DFT results

Within DFT-PBEsol, PbAu₂P₂ [Cmcm, orthorhombic] (at the r2SCAN equilibrium geometry, lattice constants ordered a < c < b) is found to have a ballistic conductance per area (across the (111) plane) of 0.509 ×10¹⁵ S/m². LuNiGe [Pnma] (r2SCAN structure, axes b < a < c) was studied in DFT-HSE06, where its ballistic conductance per area (across the (001) plane) equals 0.358 ×10¹⁵ S/m², its ballistic conductance per area (across the (100) plane) equals 0.442 ×10¹⁵ S/m², its ballistic conductance per area (across the (010) plane) equals 0.608 ×10¹⁵ S/m², its ballistic conductance per area (across the (110) plane) equals 0.559 ×10¹⁵ S/m², its ballistic conductance per area (across the (101) plane) equals 0.411 ×10¹⁵ S/m² and its ballistic conductance per area (across the (011) plane) equals 0.564 ×10¹⁵ S/m². Ir₅Hf₃B₂ [P4/mbm, tetragonal] (r2SCAN lattice parameters and atomic positions) was studied in DFT-r2SCAN, where its ballistic conductance per area (across the (001) plane) equals 0.914 ×10¹⁵ S/m², its ballistic conductance per area (across the (100) plane) equals 0.0742 ×10¹⁵ S/m², its ballistic conductance per area (across the (110) plane) equals 0.0724 ×10¹⁵ S/m², its ballistic conductance per area (across the (101) plane) equals 0.859 ×10¹⁵ S/m² and its ballistic conductance per area (across the (111) plane) equals 0.812 ×10¹⁵ S/m². C15 LaAl₂ (r2SCAN lattice parameters and atomic positions) was studied in DFT-PBEsol, where its ballistic conductance per area (across the (001) plane) equals 0.476 ×10¹⁵ S/m², its ballistic conductance per area (across the (110) plane) equals 0.466 ×10¹⁵ S/m² and its ballistic conductance per area (across the (111) plane) equals 0.476 ×10¹⁵ S/m². Within DFT-HSE06, B20 RhGe [P213] (r2SCAN structure) is found to have a ballistic conductance per area (across the (001) plane) of 0.0947 ×10¹⁵ S/m², a ballistic conductance per area (across the (110) plane) of 0.0934 ×10¹⁵ S/m² and a ballistic conductance per area (across the (111) plane) of 0.0941 ×10¹⁵ S/m². C14 Laves phase Re₂Zr (r2SCAN lattice parameters and atomic positions) was studied in DFT-HSE06, where its ballistic conductance per area (across the (0001) plane) equals 0.651 ×10¹⁵ S/m², its ballistic conductance per area (across the (10-10) plane) equals 0.584 ×10¹⁵ S/m², its ballistic conductance per area (across the (11-20) plane) equals 0.594 ×10¹⁵ S/m² and its ballistic conductance per area (across the (10-11) plane) equals 0.618 ×10¹⁵ S/m². Within r2SCAN+SOC, Cu3Au-type Pb₃Na (r2SCAN lattice parameters and atomic positions) is found to have a ballistic conductance per area (across the (001) plane) of 0.531 ×10¹⁵ S/m², a ballistic conductance per area (across the (110) plane) of 0.556 ×10¹⁵ S/m² and a ballistic conductance per area (across the (111) plane) of 0.544 ×10¹⁵ S/m². Within r2SCAN+SOC, Sc3MgRu2 [P4/mmm] (remark: not checked against measurements) is found to have a ballistic conductance per area (across the (001) plane) of 0.552 ×10¹⁵ S/m², a ballistic conductance per area (across the (100) plane) of 0.521 ×10¹⁵ S/m², a ballistic conductance per area (across the (110) plane) of 0.591 ×10¹⁵ S/m², a ballistic conductance per area (across the (101) plane) of 0.567 ×10¹⁵ S/m², a ballistic conductance per area (across the (111) plane) of 0.605 ×10¹⁵ S/m² and a ballistic conductance per area (mean over all planes) of 0.604 ×10¹⁵ S/m².